CH4N2Se (P2_12_12, No. 18) by N12 => average electron effective mass 1.40 mₑ
Sr2Cu2MgO2Se2 (I4/mmm, No. 139), at 4 GPa by r²SCAN => average electron effective mass 0.24 mₑ
C5H5ClIAs (P2_1/m, No. 11), at 3 GPa by TASK (remark: doubtful) => average electron effective mass 1.36 mₑ
Cs2Sb2TeSe3 (P1, No. 1) by GGA-PBEsol => average electron effective mass 0.57 mₑ
W2Mo2Se3Te5 (P3m1, No. 156), -4.5% biaxial strain in the (0001) plane by rev-vdW-DF2 (remark: doubtful: the gap is so narrow that the bands may be inverted) => average electron effective mass 0.39 mₑ
CdMnS2 (Cm) by SCAN => average electron effective mass 0.26 mₑ
Cu2HgSiS2TeSe (P1, No. 1), -1.5% biaxial strain in the (001) plane by optPBE-vdW => average electron effective mass 0.09 mₑ
Li2CdSiS2Se2 (Fmm2, No. 42) by LDA => average electron effective mass 0.22 mₑ
ordered In0.25Al0.75P (P-4m2, No. 115) by r2SCAN+rVV10 (remark: doubtful) => average electron effective mass 0.33 mₑ
C13H11Br2N2Sb (Cm, No. 8), +2% biaxial strain in the (001) plane by LAK (remark: doubtful) => average electron effective mass 3.36 mₑ
C18H18Br2N2O2 (P-1) by r2SCAN+D3(BJ) (remark: doubtful) => average electron effective mass 2.55 mₑ
lithium niobate-type MgTiO3, +2.25% uniaxial strain along [1-100] by HSE (remark: doubtful) => average electron effective mass 1.72 mₑ
Sc4Se3Te3 (R-3m), -1.5% biaxial strain in the (0001) plane by r2SCAN+D3(BJ) => average electron effective mass 0.53 mₑ
C2H6Cl5SeTa (Cmc2_1, No. 36) by r2SCAN+D3(BJ) (remark: doubtful) => average electron effective mass 4.92 mₑ
CuInSi2O6 (R3, No. 146), +1% biaxial strain in the (0001) plane by HSE => average electron effective mass 0.36 mₑ
SnMoS4 (Cm, No. 8) by mTASK (remark: doubtful: the gap is so narrow that the bands may be inverted) => average electron effective mass 0.53 mₑ
BiNbO4 (I4_1/a, No. 88) by GGA-PBEsol => average electron effective mass 0.96 mₑ
C7H5As (Pc, No. 7) by HSE06+D3 => average electron effective mass 2.02 mₑ
Ba2Sr2SiGe (P-4m2, No. 115) by vdW-DF-C09 => average electron effective mass 0.18 mₑ
C6H2Al2Cl2O4 (P-1) by HSE06+D3 => average electron effective mass 2.07 mₑ
YGaO3 (Pm-3m, No. 221), on the lattice of LaGaO3 by rSCAN => average electron effective mass 0.54 mₑ
HgMg4S5 (I-4) by GGA-PBEsol => average electron effective mass 0.26 mₑ
Rb2TiWN4 (I-4), +1% biaxial strain in the (001) plane by HISS+SOC => average electron effective mass 0.57 mₑ
Ba4Ge2N4Br2ICl (P1, No. 1) by r²SCAN => average electron effective mass 0.46 mₑ
CaTlInPbBr6 (R3) by TASK (remark: doubtful) => average electron effective mass 1.19 mₑ
Ba2In2O5 (Ima2), -1% biaxial strain in the (001) plane by r²SCAN => average electron effective mass 0.28 mₑ
cinnabar (HgS) (P3_221, No. 154) by MS0 => average electron effective mass 0.72 mₑ [lab value: HgS (zinc blende, F-43m): electron mass = 0.05 m_e]
Cu2CdSiSe4 (I-42m, No. 121) by GGA-PBEsol => average electron effective mass 0.05 mₑ
K2SI3Br3 (Fmm2, No. 42), +2.4% biaxial strain in the (001) plane by rMS-RPBEl => average electron effective mass 0.34 mₑ
WSe2 (P-6m2, No. 187) by GFN1-xTB (tight binding) (remark: doubtful: it relaxed to a cell whose proportions differ from the given one's by over 8%) => average electron effective mass 0.61 mₑ
KHBr2 (R-3m, No. 166) by BEEF-vdW => average electron effective mass 0.44 mₑ
KTaN2 (Fd-3m, No. 227) by GGA-PBEsol => average electron effective mass 0.46 mₑ